monoclinic Pd<sub>3</sub>MgB (space group C2, No. 5) by r²SCAN => Bader volume averaged over Mg sites 5.7 Å3, Bader volume averaged over Pd sites 18.7 Å3, Bader volume averaged over B sites 7.5 Å3
monoclinic Ce<sub>2</sub>Te<sub>4</sub>O<sub>11</sub> (space group C2/c, No. 15) by r²SCAN+U => separation of the two highest valence bands in the VBM spin channel 0.00 eV, absolute energy difference between the majority- and minority-spin VBMs 2.33 eV
KNa2ZnF6 (space group P21/c) by HSE06 => calculated energy band gap 1.23 eV
orthorhombic ScAuGeS<sub>3</sub> (space group Cmcm, No. 63) by r²SCAN => number of 5d electrons per gold atom in filled states 9.5, band center ε_5d − E<sub>VBM</sub> of occupied Au states -4.18 eV, number of 3d electrons per scandium atom in filled states 1.6, number of 4s electrons per germanium atom in filled states 1.8, band center ε_4s − E<sub>VBM</sub> of occupied Ge states -7.17 eV, number of 4p electrons per germanium atom in filled states 1.9
hexagonal CuZr<sub>3</sub>Sc<sub>3</sub>Te<sub>2</sub> (space group P-62m, No. 189) by r²SCAN => spectral reflectance R(λ) at 450 nm 50 %, spectral reflectance R(λ) at 550 nm 51 %, spectral reflectance R(λ) at 633 nm 55 %, spectral reflectance R(λ) at 650 nm 54 %
Fr2TlYF6 (space group Fm-3m) by r²SCAN => average Fr Bader charge 0.93 e, average Tl Bader charge 0.87 e, average Y Bader charge 2.35 e, average F Bader charge -0.85 e
monoclinic C<sub>3</sub>H<sub>4</sub>N<sub>2</sub>OS (space group P2<sub>1</sub>/c, No. 14) by r²SCAN+rVV10 => main component V<sub>zz</sub> of the EFG tensor at O -13.7 ×10²¹ V/m², electric field gradient asymmetry η at the oxygen nucleus 0.31, absolute value of the nuclear quadrupole coupling constant of oxygen 8.45 MHz, highest zero-field quadrupole resonance frequency of the O nuclei 2.49 MHz, main component V<sub>zz</sub> of the EFG tensor at S -21.8 ×10²¹ V/m², electric field gradient asymmetry η at the sulfur nucleus 0.82
triclinic MoK<sub>2</sub>Cl<sub>4</sub>F<sub>2</sub> (space group P-1, No. 2) by r²SCAN+U shifted to the HSE06 gap => long-wavelength refractive index 1.79, high-frequency dielectric constant 3.20, refractive index n (λ = 589 nm) 1.84, optical birefringence (λ → ∞) 0.191, optical anisotropy Δn (589 nm) 0.162, direct absorption edge (α = 1 μm⁻¹) 1.99 eV
cubic CuPtZrMg (space group F-43m, No. 216) by r²SCAN => absorption cross section per particle volume (C<sub>abs</sub>/V) for a small sphere immersed in water, 400 to 700 nm 18 μm²/μm³, absorption cross section per particle volume (C<sub>abs</sub>/V) for a small sphere immersed in water, 700 to 1350 nm 8.0 μm²/μm³
tetragonal ytterbium(II) borohydride (space group P4<sub>2</sub>/m, No. 84) by r²SCAN shifted to the HSE06 gap => long-wavelength refractive index 1.78, high-frequency dielectric constant 3.18, refractive index n (λ = 589 nm) 1.84, optical birefringence (λ → ∞) 0.033, optical anisotropy Δn (589 nm) 0.040, constringence 16
monoclinic SnNi<sub>2</sub>La<sub>2</sub> (space group C2/c, No. 15) by r²SCAN => bare intraband plasma frequency ħω_p 1.82 eV, minimum principal-axis bare plasma energy ħω_p,min 1.47 eV, first (lowest) plasmon energy 12.65 eV, solar absorptivity of the opaque material 43 %, luminous transmittance T<sub>lum</sub> for a 10 nm thin film 21 %, hyperbolic bandwidth 0.00 eV
Cu2NiTeO6 (space group I212121) by r²SCAN+U shifted to the HSE06 gap => direct absorption edge (α = 1 μm⁻¹) 3.06 eV, calculated absorption onset energy minus bandgap 0.01 eV, direct absorption edge (α = 10 μm⁻¹) 3.26 eV, linear absorption coefficient (direct transitions, 589 nm) 0.00 per μm, ideal solar cell efficiency for a 0.5 μm thick absorber with direct absorption only 3.9 %